First-principles data

Compound & Space group & Method & ΔE$_f$ [eV atom⁻¹] \\
\hline
Cu$_3$Co$_5$ & No. 25 & DFT (PBE) & 0.12 \\